{"compound": "SrRu₃O₉", "space_group": "#191", "method": "DFT (r2SCAN)", "net magnetization [Bohr magnetons per atom]": 0.00}